Simulation summary

[r²SCAN] HfSeI (Pmmn): energy of formation = -1.25 eV per atom
[r²SCAN] Cu7 F48 Pb1 Sb8 (Fm-3m): energy of formation = -2.19 eV per atom